Simulation summary

| Crystal | Space group | Method | Result |
|---|---|---|---|
| HgAcH₂F₈ | P1̄ | DFT (r2SCAN) | sizes of spin moments (with spin-orbit coupling, Hg) 0.30 μB |
| Ir₁₂RhMn₃ | P4/mmm | DFT (r2SCAN) | sizes of spin moments (with spin-orbit coupling, Mn) 3.40 μB |
| MnZn₄Te₅ | P3m1 | r2SCAN+rVV10 | sizes of spin moments (with spin-orbit coupling, Mn) 4.30 μB |
| NpY₃Tl₄S₈ | R3̄m | r2SCAN+rVV10 | sizes of spin moments (with spin-orbit coupling, Np) 3.42 μB |
| UK₂Rb₃S₆ | C2/m | r2SCAN+rVV10 | sizes of spin moments (with spin-orbit coupling, U) 0.17 μB; sizes of spin moments (with spin-orbit coupling, S) 0.14 μB; net spin moment (with spin-orbit coupling) 1.00 μB per formula unit |
| NpMgCa₂N₄ | I4/mmm | DFT (r2SCAN) | sizes of spin moments (with spin-orbit coupling, Np) 0.98 μB |
| Pt₂Pd₅ | C2/m | DFT (r2SCAN) | sizes of spin moments (with spin-orbit coupling, Pd) 0.16 μB; sizes of spin moments (with spin-orbit coupling, Pt) 0.19 μB; net spin moment (with spin-orbit coupling) 1.13 μB per formula unit |
| PuAcO₅ | Immm | r2SCAN+U | sizes of spin moments (with spin-orbit coupling, Pu) 1.06 μB |
| Np₃CrNa₃S₈ | R3̄m | DFT (r2SCAN) | sizes of spin moments (with spin-orbit coupling, Cr) 2.96 μB; sizes of spin moments (with spin-orbit coupling, Np) 3.25 μB; net spin moment (with spin-orbit coupling) 13.60 μB per formula unit |
| AuPd₄Cr | Pmmm | DFT (r2SCAN) | sizes of spin moments (with spin-orbit coupling, Cr) 3.29 μB |
| PuZrB4 | P6/mmm | DFT (r2SCAN) | sizes of spin moments (with spin-orbit coupling, Pu) 3.92 μB |
| MgHf3Co4 | R-3m | DFT (r2SCAN) | sizes of spin moments (with spin-orbit coupling, Hf) 0.23 μB; net spin moment (with spin-orbit coupling) 2.19 μB per formula unit |
| OsAc₂O₆ | P2₁/c | DFT (r2SCAN) | sizes of spin moments (with spin-orbit coupling, Os) 0.78 μB |
| Eu3U2O10 | C2/m | DFT (r2SCAN) | sizes of spin moments (with spin-orbit coupling, Eu) 6.09 μB; sizes of spin moments (with spin-orbit coupling, U) 0.20 μB; net spin moment (with spin-orbit coupling) 18.86 μB per formula unit |
| K3Tl3NiF8 | R-3m | r2SCAN+U | sizes of spin moments (with spin-orbit coupling, Ni) 1.76 μB; net spin moment (with spin-orbit coupling) 2.00 μB per formula unit |
| PuLa₂Cs₃Se₆ | C2/m | r2SCAN+rVV10 | sizes of spin moments (with spin-orbit coupling, Pu) 4.67 μB; net spin moment (with spin-orbit coupling) 4.86 μB per formula unit |
| PtRh₂Ni | P4mm | DFT (r2SCAN) | sizes of spin moments (with spin-orbit coupling, Ni) 0.82 μB; sizes of spin moments (with spin-orbit coupling, Rh) 0.30 μB; sizes of spin moments (with spin-orbit coupling, Pt) 0.23 μB |
| SnMn₂CdCl₈ | P2/m | r2SCAN+U+rVV10 | sizes of spin moments (with spin-orbit coupling, Mn) 4.50 μB |
| CuPt₄Ni₅ | C2/m | DFT (r2SCAN) | sizes of spin moments (with spin-orbit coupling, Ni) 0.90 μB; sizes of spin moments (with spin-orbit coupling, Pt) 0.32 μB; net spin moment (with spin-orbit coupling) 5.42 μB per formula unit |
| AmRb₂Cl₆ | I4/m | r2SCAN+rVV10 | sizes of spin moments (with spin-orbit coupling, Am) 4.81 μB |
| W₂Cs₃Cl₉ | P6₃/mmc | r2SCAN+U+rVV10 | sizes of spin moments (with spin-orbit coupling, W) 1.75 μB |
| AmCuCs₂Cl₆ | Fm3̄m | r2SCAN+rVV10 | sizes of spin moments (with spin-orbit coupling, Cu) 0.17 μB; sizes of spin moments (with spin-orbit coupling, Am) 5.72 μB; net spin moment (with spin-orbit coupling) 5.84 μB per formula unit |
| LiUN2 | I41/amd | DFT (r2SCAN) | sizes of spin moments (with spin-orbit coupling, U) 0.86 μB |
| MnLa₂Sb₄ | P4̄m2 | r2SCAN+rVV10 | sizes of spin moments (with spin-orbit coupling, Mn) 4.06 μB; net spin moment (with spin-orbit coupling) 4.51 μB per formula unit |
| MoTlCs₂F₆ | Fm3̄m | r2SCAN+U | sizes of spin moments (with spin-orbit coupling, Mo) 1.74 μB; net spin moment (with spin-orbit coupling) 3.00 μB per formula unit |
| GdHI | R-3m | r2SCAN+rVV10 | sizes of spin moments (with spin-orbit coupling, Gd) 6.88 μB |
| Al₄Fe₈U | I4/mmm | DFT (r2SCAN) | sizes of spin moments (with spin-orbit coupling, U) 2.30 μB; net spin moment (with spin-orbit coupling) 16.02 μB per formula unit |
| TaCu₂S₄ | P4̄2m | r2SCAN+rVV10 | sizes of spin moments (with spin-orbit coupling, Cu) 0.17 μB; net spin moment (with spin-orbit coupling) 0.90 μB per formula unit |
| Sn₆Co₄Sc | I4̄2m | DFT (r2SCAN) | sizes of spin moments (with spin-orbit coupling, Co) 0.39 μB; net spin moment (with spin-orbit coupling) 1.47 μB per formula unit |
| SnCo₂Y₂ | Cmmm | DFT (r2SCAN) | sizes of spin moments (with spin-orbit coupling, Co) 1.62 μB |
| MoUCsO₆ | Imma | r2SCAN+U | sizes of spin moments (with spin-orbit coupling, Mo) 0.51 μB; net spin moment (with spin-orbit coupling) 0.99 μB per formula unit |
| CrBiO₃ | C2/c | r2SCAN+U | sizes of spin moments (with spin-orbit coupling, Cr) 2.41 μB |